| formula | symmetry | theory | result |
|---|---|---|---|
| rhombohedral Ta4S9 | No. 160 | r2SCAN+rVV10 | formation energy -1.0 eV/atom |
| monoclinic Si3SeS5 | No. 12 | r2SCAN+rVV10 | net magnetic moment μ 0.0 μB/atom |